Computed values

Calculations on rhombohedral Ag2RuTaO6 [#148] with HSE06 yield a computed minimum direct band gap of 1.24 eV and a volumetric mass density of 8.48 g/cc.
With r2SCAN, we obtain for hexagonal EuClF [#189] a volumetric mass density of 6.01 g/cc, an E_compound − E_competing phases of 107 meV/atom and a cohesion energy of 4.85 eV atom⁻¹.
With r2SCAN, we obtain for Y3Au3Sb4 [I-43d] an E_f of -0.93 eV atom⁻¹.
With r2SCAN, we obtain for Cs2Na(BF4)F2 [Amm2] a modulus of rigidity (G) of 14.2 GPa and a Young's modulus of elasticity of 36 GPa.